Calculated properties

PbZnBiCl (#187), (0001) biaxial strain, ε = -1%
functional: rev-vdW-DF2
mean atomic volume: 27.3 Å³ per atom